Calculated properties

Formula, Case, Theory, Remark, ⁷Li A-tensor eigenvalue with the smallest absolute value [MHz], ⁷Li principal hyperfine coupling constant of intermediate magnitude [MHz], Largest-magnitude principal value of the ⁷Li hyperfine tensor [MHz]
monoclinic HfO2, "Li_i–N_O complex, charge -1, spin 1/2, on the O site with 4 Hf at a mean 2.20 Å, about C1 symmetry, nucleus: Li with 3 O at 1.81 to 2.03 Å, 1 N at 2.04 Å and 6 Hf at 2.51 to 2.81 Å, part of the defect, 2.8 Å from the atom with the most spin", HSE06, this charge is never the stable one, 39.9, 40.5, 50.3